Co dopant at the fcc-Cu Σ27[1$\bar{1}$0](115) STGB, substitutional at a Cu site 3.1 Å from the GB plane, one solute per 1.00 nm² / r2SCAN (remark: this method missed its lab check) / segregation energy ΔE$_{seg}$ from a bulk Cu substitutional site (negative if bound) 0.07 eV